ZrC [Fm-3m], added Ir atom, having taken the site of one C, which it pushed off / DFT (r2SCAN) / partial charge on iridium from Bader analysis: -1.33 e / Ir magnetic moment: 0 μ_B / Ω_rel: 23.2 Å^3 / nearest Ir–C separation: 2.08 Å / nearest Ir–Zr separation: 2.54 Å
Ir atom dissolved interstitially in amorphous MgSiO3, charge +2, mean over cells' lowest sites / DFT (r2SCAN) (remark: a learned potential made the glass) / Bader partial charge of iridium: 0.91 e / net spin moment: 1 μ_B